{"compound": "Ac4Be3O9", "space_group": "R32, no. 155", "method": "HSE06", "calculated energy gap [eV]": 5.5}